DFT results

r2SCAN+rVV10 predicts that a surface Zn atom (bonded to 3 O, and to C of the adsorbate; 1.1 Å below the adsorbate-free surface's top heavy atom) beside intact adsorbed C2H4 on hydroxylated wurtzite ZnO(0001) surface with 5.6 OH per nm² in bridge sites (areal coverage of 0.92 per square nanometer) (remark: the slab has an unscreened polarization field; a bond of the surface opens) has a shortest bond length Zn-O of 2.01 Å, a longest bond length Zn-O of 2.03 Å and a bond length Zn-C (to the adsorbate) of 2.01 Å.
RPBE predicts that Mo migration along the Ti-terminated Ir(111)/TiN(111) coincidence interface (surface cell ratio 16:13, misorientation 13.9°, ε1 = 0.8% and ε2 = 0.8% in TiN) (remark: the same calculation in r2SCAN missed its lab check; an idealized interface; metastable, as the host can rebuild around the defect) has an activation energy including any defect formation (along [-101]) of 3.92 eV, an activation energy including any defect formation (along [1-21]) of 3.92 eV, an activation energy in the easiest direction minus the bulk's of -0.46 eV and an activation energy in the easiest direction minus the bulk's, plus the segregation energy of -0.27 eV.
HSE06 on r2SCAN geometries predicts that an O atom (neighbours Zn at 1.95 Å (which has 5 O), Zn at 1.97 Å (4 O), Zn at 2.00 Å (5 O), In at 2.14 Å (6 O); 3.02 Å from the defect) at an O vacancy with one H 2.7 Å away (charge 0; as H on metal; the missing O was bonded to 1 In and 3 Zn; the metals nearest to the vacant site are Zn at 1.8 Å, Zn at 1.9 Å, Zn at 1.9 Å, In at 2.6 Å and In at 2.9 Å) in amorphous In-Zn-O with In:Zn = 1:2 (remark: a learned potential made the glass; it may ionize in a larger cell; this form is never the stable one in HSE06) has a net s spin on the atom (in its PAW sphere) of 0.004 electrons and a net p spin on the atom (in its PAW sphere) of 0.032 electrons.
DD-RSH-CAM predicts that the B_Sb defect in ordered AlSb0.75As0.25 [P-43m] (atomically ordered alloy) (remark: a further charge may be stable) has a highest stable charge of 0.00 e and a lowest stable charge of -2 e.